GaW<sub>3</sub>C<sub>2</sub> [P6<sub>3</sub>/mmc, No. 194]
functional: GAM
volume per atom: 12 Å³ per atom

NiPdPt<sub>2</sub>Mn<sub>2</sub> [P4mm, No. 99]
functional: PBEsol
magnetization M: 1.3 μ_B/atom

AgZrHf [P4/nmm, No. 129]
functional: PBEsol
formation enthalpy: -0.1 eV per atom

WSnS<sub>4</sub> [R3m, No. 160]
functional: r2SCAN+rVV10
remark: doubtful: the gap is so narrow that the bands may be inverted
CBM effective mass: 0.39 m₀

V<sub>6</sub>ON<sub>5</sub> [I4/mmm, No. 139], on the lattice of Nb6ON5
functional: rMS-RPBEl
magnetization M: 0.4 μ_B/atom

HgB2C8N8 [P-3m1]
functional: HSE06+D3
theoretical E<sub>gap</sub>: 6.5 eV

ScSb3Se4Te2, sheet, +3% uniaxial strain in its plane, at right angles to a shortest lattice vector
functional: HSE06
remark: doubtful
EA: 4.7 eV

GaNiCoTa [P4/nmm, No. 129]
functional: PBEsol+DMFT
largest screened d-shell local moment in the paramagnetic phase: 0.471 μB
largest instantaneous d-shell magnetic moment: 1.457 μB
mass enhancement factor: 1.643

Al<sub>2</sub>ZnCuY [I4mm, No. 107]
functional: PET-OMat-S (machine-learned potential)
remark: without LO-TO splitting
highest optical phonon frequency at Γ: 304 cm-1

SnGe2O6 [P-31m]
functional: rigid-ion Morse (force field)
volume per atom: 10 Å³ per atom

TiSc<sub>2</sub>As<sub>3</sub> [I4/mmm, No. 139]
functional: PET-OMat-S (machine-learned potential)
bulk modulus K: 92 GPa

Cd<sub>5</sub>ZnS<sub>2</sub>Te<sub>4</sub> [P3m1, No. 156]
functional: LDA
formation enthalpy: -0.4 eV per atom

ordered Ag<sub>4</sub>Al<sub>1.5</sub>Ga<sub>1.5</sub> [Pm, No. 6], Pm order with 67% unlike pairs
functional: HSE06
theoretical E<sub>gap</sub>: 0.0 eV

Al<sub>4</sub>CuNiRh<sub>2</sub> [Amm2, No. 38], at 20 GPa
functional: r2SCAN-L
density of states N(E) averaged over approximately E<sub>F</sub> ± 0.2 eV: 0.354 states/eV per atom

Si [C2/m, No. 12]
functional: Tersoff (force field)
remark: without LO-TO splitting
highest optical phonon frequency at Γ: 552 cm-1
expt.: Si (diamond, Fd-3m): highest zone-centre phonon 15.56 THz (Raman spectroscopy)

V4PbC2As [P-6m2]
functional: PET-OMat-S (machine-learned potential)
remark: without LO-TO splitting
highest optical phonon frequency at Γ: 629 cm-1